First-principles data

When a (101) thin film of RhFeTa$_4$ (approximately 8 Å thick, with Co on the outermost Fe sites) is calculated with PBEsol, the work function is 4.40 eV.

We ran HSE06 on the $\mathrm{Se_{S}}$ defect (site 2 of 3) in CuY$_3$GeS$_7$ (P6$_3$) (1/28 substitution) and found that its substitution energy is 0.37 eV.

We ran r²SCAN on Al$_3$Fe$_6$Zr$_2$Hf (Immm) (remark: doubtful: the cells may be in different spin or electronic states, so their differences needn't come from the stated change) and found that its volume is 14.8 Å³ per atom.

We ran HSE06 on the (010) surface of AuK$_5$Cl$_4$ (C2/m) (8.9-Å-thick slab) and found that its mean distance to the nearest neighbour is 3.087 Å, its distance between the film's outermost nuclei is 7.374 Å and its shortest distance between two atoms is 3.033 Å.